Within r2SCAN+rVV10, an interstitial O defect in the near-interface region of an amorphous HfO2/monolayer MoS2 stack (0.1 Å into the monolayer MoS2 from interface 1, bonded to 1 S at charge 0, bonded to 1 H + 1 Hf at charge -2, Fermi level at the VBM of monolayer MoS2, against O2 molecules) (remark: one site in one model; the defect moves or rebonds away from this site; not checked against measurements) is found to have a formation energy of the defect with charge q = -2 of 1.48 eV.
C2 adsorbed on Al/Cu-terminated θ-CuAl2(101) was studied in r2SCAN+rVV10//rev-vdW-DF2 (remark: the same calculation in rev-vdW-DF2 missed its lab check; the surface itself rearranges), where its ΔE_form (ref. CH4(g) and H2(g)) equals 4.49 eV.